First-principles data

WHfTe2S2 in Cm, #8 was studied in HSE06 (remark: doubtful: it includes the strain energy of another functional's geometry), where its E_mix (ref. WHfTe4 and WHfS4, both Cm) equals -14.52 meV per atom.